Calculated properties

Crystal  Space group  Case  Theory  Average nearest-neighbor distance [Å]  Distance between the top and bottom atomic planes of the slab [Å]  Shortest interatomic distance [Å]
Si3C2Ge  No. 44  (1 0 0) face, film 9.6 angstroms in thickness  DFT (PBEsol)  1.952  9.438  1.799